First-principles data

crystal; space group; method; N(E) within ~0.4 eV of E_F [states/eV per atom]
La2Zn3GaGe4; P-4m2, #115; HSE06; 0.271